First-principles data

| Compound | Space group | Case | Functional | Remark | Isotropic ⁷³Ge hyperfine coupling a [MHz] | Axial ⁷³Ge hyperfine coupling b (A∥ = a + 2b) [MHz] |
|---|---|---|---|---|---|---|
| α-quartz germanium dioxide | P3_121 | H_i–F_O pair, charge +1, spin 1/2, about C1 symmetry, nucleus: Ge with 3 O at 1.76 to 1.94 Å, part of the defect and with the most spin | r2SCAN on HSE06 geometries | this charge is never the stable one; the isotropic part lacks core polarization | -833 | -16.1 |
| zinc-blende SiGe | F-43m | interstitial Mn, an ordered alloy, charge +1, spin 2, about C3v symmetry, nucleus: Ge with 4 Si at 2.40 Å, 4.8 Å from the atom with the most spin | hybrid DFT (HSE06) | the isotropic part lacks core polarization | 2.57 | -0.06 |
| diamond-cubic Ge | Fd-3m | Bi on Ge's site next to P on Ge's site, at the measured lattice, charge +1, spin 1/2, about Cs symmetry, nucleus: Ge with 3 Ge at 2.43 Å and 1 Bi at 2.70 Å, 4.48 Å from the atom with the most spin | hybrid DFT (HSE06) | this charge is never the stable one; rough, as it's sensitive to the k-mesh; the isotropic part lacks core polarization | -3.72 | -3.42 |